Simulation summary

Calculations on Al3GaP2As2 (P-1, No. 2) with MS-B86bl (remark: doubtful: it includes the strain energy of another functional's geometry) yield an enthalpy of mixing ΔH_mix from the P21/m end members Ga2PAs and Al2PAs of -5.815 meV per atom.
Calculations on Al5Ga3P4As4 (Cm, No. 8) with HSEsol (remark: doubtful: it includes the strain energy of another functional's geometry) yield an enthalpy of mixing ΔH_mix from the P21/m end members Ga2PAs and Al2PAs of -7.677 meV per atom.
Calculations on AlGa3P2As2 (P-1, No. 2) with HSEsol (remark: doubtful: it includes the strain energy of another functional's geometry) yield an enthalpy of mixing ΔH_mix from the P21/m end members Ga2PAs and Al2PAs of -4.780 meV per atom.